Calculated properties

## monoclinic InGaZnO₄ in P2/m, #10, point defect Oᵢ, Ga and Zn ordered in rows, charge +1, spin 1/2, about Cs symmetry, nucleus: In with 6 O at 2.16 to 2.24 Å, 4.64 Å from the atom with the most spin
HSE06 results
remark: the state is in doubt; the isotropic part lacks core polarization
smallest-magnitude principal value of the ¹¹⁵In hyperfine tensor: -9.90 MHz
principal ¹¹⁵In hyperfine coupling constant of intermediate magnitude: -10.4 MHz
principal ¹¹⁵In hyperfine coupling constant of largest magnitude: -10.6 MHz

## interstitial N at the coincidence interface of Al3Sc(111) with N-terminated WC-type TaN(0001), area per solute 0.87 nm², supercell with 1:4 surface cells, rotation angle 0°, in-plane strains in TaN of -1.6% and -1.6%
RPBE results
remark: the same calculation in r2SCAN missed its lab check; an idealized interface, with no sites tried inside the TaN; the conductor would break within itself first; the fracture surfaces are metastable
effect of solute on work of separation, per solute atom, Rice-Wang (positive = cohesion-enhancing, negative = embrittling), Al₃Sc-side fracture surface carrying the solute: -0.47 eV

## α-cristobalite SiO₂(101) with a single-silanol density of 4.9 nm⁻², reaction O-Zr(C5H5)(NMe2)2* + NH2 → O-Zr(C5H5)(NMe2)(NMeCH2)* + NH3 (hydrogen abstraction by a radical; following O-H* + ZrCp(NMe2)3 → O-Zr(C5H5)(NMe2)2* + HNMe2; the grafted Zr is bonded to one O of the surface), 1.63 nm² supercell
HSE06-D3(BJ)//r2SCAN+rVV10 results
position of the reacted slab's lowest empty electronic state relative to E_vac after release of any product gas: -1.93 eV

## bare (110) face of RuAl, C atom (bonded to 2 C and O, and to Ru of the surface; one of 2 alike) of intact adsorbed acetylacetone (enol), adsorbed at an areal density of 1.00/nm²
PBEsol ΔSCF on r2SCAN+rVV10 geometries results
remark: not checked against measurements
core-level C 1s binding-energy shift (relative to C bonded to O and 2 C in gaseous Hacac, 1.31, 1.38 and 1.49 Å from its heavy neighbours, after adding the adsorbate-free surface's work function): -2.06 eV

## adsorbed HCN on Ru(10-15)
detailed balance with unit sticking on optB88-vdW//rev-vdW-DF2 results
remark: the same calculation in rev-vdW-DF2 missed its lab check on binding energies
log10 of the desorption rate constant in s⁻¹ at 200 °C: -9.2
log10 of the desorption rate constant in s⁻¹ at 300 °C: -4.6
log10 of the desorption rate constant in s⁻¹ at 400 °C: -1.4

## the gas-phase dissociative electron attachment e⁻ + BMeF2 → BMeF + F⁻
B2GP-PLYP-D3(BJ)//ωB97X-D3(BJ) results
remark: not checked against measurements
thermochemical onset at 0 K: 3.99 eV

## pristine rhodium (111) substrate, surface Rh atom (bonded to H and 9 Rh; level with the adsorbate-free surface's top heavy atom; one of 4 alike) beside reacted Si2H6 (split into H2Si2 (on Rh) and 4 × H (on Rh)), adsorbed at an areal density of 1.01/nm²
r2SCAN+rVV10 results
remark: other products may be lower
bond distance R(Rh–H): 1.88 Å
shortest Rh–Rh bond length: 2.62 Å
largest bond length d(Rh–Rh): 2.73 Å

## Si, point defect Cd(Si), most stable configuration of each charge state
DD-r2SCAN results
remark: the spin is unsure
P_min (q = 0), lowest principal value of the elastic dipole tensor Pij (P > 0 for expansion): 3.6 eV
middle principal value of the elastic dipole tensor Pij at q = 0 (positive = expands the crystal): 3.6 eV
largest principal value of the elastic dipole tensor in charge state 0 (positive for lattice expansion): 11.7 eV

## orthorhombic CaNiIn₄ in Cmcm, #63, geometry optimized at the r²SCAN level, axis convention a < c < b
PBEsol + Boltzmann transport with a constant mean free path results
remark: the same calculation in r2SCAN missed its lab check
ordinary low-field Hall coefficient RH for B ∥ a at 295 K (negative for electrons): 0.740 ×10⁻¹⁰ m³/C
low-field ordinary Hall constant at 295 K for a field applied along the b direction (positive if hole-like): 0.785 ×10⁻¹⁰ m³/C
initial slope dρ_H/dB of the ordinary Hall resistivity at 295 K for B ∥ c (negative if electron-like): 3.35 ×10⁻¹⁰ m³/C
direction-averaged initial slope dρ_H/dB of the ordinary Hall resistivity at 295 K (negative if electron-like): 1.62 ×10⁻¹⁰ m³/C

## gas-phase dissociation GeMe3(SMe)⁺ → GeMe3 + SMe⁺
ωB97M-V//ωB97X-D3(BJ) results
remark: not checked against measurements
dissociation energy D_0: 4.40 eV

## porous organosilicate glass (SiCOH) with a CH3:Si ratio of 2:3 (Si₂₇C₁₈O₄₅H₅₄ model), one Kr atom, most stable site in a single supercell, center 3.15 Å from the nearest unperturbed host atom, shortest guest–host distance d(Kr–H) = 3.21 Å
r2SCAN on r2SCAN+rVV10 geometries results
remark: not checked against measurements; the glass is a bond-switching model
insertion energy (from the gas phase, negative when bound): -0.08 eV

## β-Si₃N₄(0001) with surface densities of 6.0 nm⁻² for NH₂ and 6.0 nm⁻² for NH, band of the rock of CH3 bonded to N (mixed with the rock of CH3 bonded to C; the higher in wavenumber of 2 such; 3 modes per cell) at the reacting site after the step N-H* + Hf(NEtMe)4 → N-Hf(NEtMe)3* + HNEtMe, cell area 1.5 nm²
rev-vdW-DF2 results
remark: not checked against measurements; the product may have lower forms
per-cell infrared absorption intensity for light polarized normal to the surface: 6.4 km/mol

## bare W(110), inhibitor layer of diethyl disulfide (bound by Et2S2 → 2 C2H5S*), 1.48 nm² cell
optB88-vdW//r2SCAN+rVV10 results
remark: r2SCAN+rVV10 missed its lab check on layers' densities and losses
areal density at saturation (limit: no sites left, or further molecules bound more than 2.1 eV less strongly than the first): 2.7 molecules per nm²

## amorphous ternary oxide containing indium and gallium in a mole ratio of 1 to 5, Ga atom (neighbours O at 1.91, 1.92, 1.94, 1.96 and 1.97 Å; nearest metal Ga at 3.15 Å; 4.36 Å from the defect) at an O vacancy (charge +1; the missing O was bonded to 4 Ga; nearest metals Ga at 1.9 Å, Ga at 2.2 Å, Ga at 2.3 Å, Ga at 2.4 Å and Ga at 3.5 Å)
LAK on r2SCAN geometries results
remark: not checked against measurements; a learned potential made the glass; it may ionize in a larger cell; the isotropic part lacks core polarization; this form is never the stable one in HSE06
isotropic hyperfine coupling a_iso of gallium-69: 161 MHz
⁶⁹Ga principal HFCC (smallest in magnitude): 158 MHz
intermediate-magnitude principal component of the gallium-69 hyperfine interaction: 158 MHz
largest-magnitude principal value of the ⁶⁹Ga hyperfine tensor: 167 MHz

## a-WO₃ with 4.1 OH/nm² (W native oxide model), reaction O-[C3H9Si]* + MoO2Cl2 → O-MoOCl2(O[C3H9Si])* at a full inhibitor layer of (dimethylamino)trimethylsilane (bound by SiMe3(NMe2) + H* → SiC3H9* + C2H7N; 2.7 per nm²), less one molecule per cell,, 1.46 nm² surface unit cell, gas-phase pressure of 10 Pa
transition-state theory on HSE06-D3(BJ)//r2SCAN+rVV10 results
remark: not checked against measurements; one patch of a glass that a learned potential made; the product can fall back, so it assumes a further step that takes 1 s; with estimated vibrations
log10 of the site-normalised net rate (s⁻¹) at 250 °C, parallel reactions not considered: -9.9
log10 of the site-normalised net rate (s⁻¹) at 400 °C, parallel reactions not considered: -10.5
log10 of the site-normalised net rate (s⁻¹) at 550 °C, parallel reactions not considered: -11.3

## butanal adsorbed on bare Mo(110), coverage 0.89 per nm², intact
r2SCAN+rVV10 results
length of the shortest adsorbate-to-surface C-Mo bond: 2.25 Å
length of the shortest adsorbate-to-surface O-Mo bond: 2.08 Å
length of the shortest adsorbate-to-surface H-Mo bond: 2.04 Å
largest change in carbon-oxygen bond length on adsorption: 0.221 Å
largest change in carbon-hydrogen bond length on adsorption: 0.058 Å
largest change in d(C–C) from the free to the adsorbed molecule: 0.011 Å